First-principles data

compound, space group, case, functional, result
nickel vanadium sulfide Ni2VS4, #74, -, HSE06 hybrid DFT, calculated band gap 0.00 eV
Y8RhPd2 intermetallic, #12, -, r2SCAN meta-GGA, elastic constant (C46) 5.2 GPa
YPd2In7 intermetallic, #139, -, r2SCAN meta-GGA, formation energy -0.52 eV per atom
Ni2Cu3Al intermetallic, #65, -, r2SCAN meta-GGA, states at the Fermi level per eV per atom of its element (Ni 3d) 0.46; states at the Fermi level per eV per atom of its element (Cu 3d) 0.095; states at the Fermi level per eV per atom of its element (Al 3p) 0.30
sodium lanthanum cerium fluoride Na2LaCeF8, #119, -, HSE06 hybrid DFT, sizes of the largest moments within atomic spheres (Ce) 0.95 μB
silver iron fluoride Ag3FeF7, #8, -, r2SCAN+U, net magnetic moment 0.36 μB per atom
Ba2O8P2Sr, #166, -, r2SCAN meta-GGA, "electrons per atom (filled shells, Ba 5p) 5.9; band centre from the valence band top (filled shells, Ba 5p) -10.40 eV; electrons per atom (filled shells, P 3p) 1.0; band centre from the valence band top (filled shells, P 3p) -4.52 eV; electrons per atom (filled shells, O 2p) 5.2; band centre from the valence band top (filled shells, O 2p) -2.27 eV"
tin tantalum oxide Sn2Ta2O7, #227, -, r2SCAN+SOC, valence spin splitting 0.00 meV; valence spin splitting coefficient α 0.00 eV Å; conduction spin splitting 0.00 meV; conduction spin splitting coefficient α 0.00 eV Å
SrAg2Sn2 intermetallic, #12, 119Sn Mössbauer resonance, r2SCAN meta-GGA, isomer shift against CaSnO3 or SnO2 (Sn) 1.95 mm/s; quadrupole splitting (Sn) -0.62 mm/s; field gradient Vzz (Sn) 7.44 ×10²¹ V/m²; field gradient's asymmetry (Sn) 0.02
GdGa, Cmcm, -, r2SCAN meta-GGA, interband ε2 (0.5 eV) 21; interband ε2 (0.75 eV) 18; interband ε2 (1 eV) 17; interband ε2 (1.25 eV) 17; interband ε2 (1.5 eV) 18; interband ε2 (2 eV) 13
KPS5V, #12, -, HSE06 hybrid DFT, calculated least direct gap 1.49 eV
lanthanum yttrium sulfide La6YS8, #225, -, r2SCAN+rVV10, mean Bader charge (La) 1.66 e; mean Bader charge (Y) 1.93 e; mean Bader charge (S) -1.49 e
barium hexahydroxocuprate(II), #14, -, HSE06 hybrid DFT, sizes of the largest moments within atomic spheres (Cu) 0.74 μB
ordered AgTe0.5Se0.5, #8, -, HSE06 hybrid DFT, calculated band gap with spin-orbit coupling 0.00 eV
Sc2Rh5Ir intermetallic, #55, -, r2SCAN meta-GGA, colour CIELAB (L*) 88; colour CIELAB (a*) -3; colour CIELAB (b*) 16; colour CIELAB (C*) 16
CsF7HI, #2, -, r2SCAN+SOC, valence spin splitting 0.00 meV; valence spin splitting coefficient α 0.00 eV Å; conduction spin splitting 0.00 meV; conduction spin splitting coefficient α 0.00 eV Å